When the (10-10) surface of Na2ThF6 in P321 (20.7 Å film) is calculated with DFT (PBEsol), the electron affinity χ is 1.31 eV. We ran vdW-DF2 on a (11-20) slab of trigonal TiCsO6I in P312 (7.8 Å thick) and found that its electron affinity χ is 5.72 eV.